[HSE06@PBE] SnGeS4, neutral Ge vacancy in a sheet, 24-atom cell (remark: doubtful): calculated maximum gap around the Fermi energy = 1.542 eV